Calculated properties

HfSiO4 [I41/amd], La on Hf's site next to a vacancy of O, charge -2, spin 1/2, about Cs symmetry, nucleus: La with 7 O at 2.32 to 2.62 Å, part of the defect, 3.41 Å from the atom with the most spin by HSE06 (remark: hardly checked against measurements for such a metal; the isotropic part lacks core polarization) => ¹³⁹La isotropic hyperfine coupling constant -35.8 MHz, anisotropic HF constant b of ¹³⁹La (defined by A∥ = a + 2b) -10.1 MHz
O_i in a-In-Ga-Zn-O (In:Ga:Zn = 3:2:1) by HSE06 (remark: a learned potential made the glass; not checked against measurements; it may sooner change its charge at most sites; a lower hop is often missed) => standard deviation over sites of the lowest single-hop barrier (charge 0, the O-O bond passes to another pair of O) 0.29 eV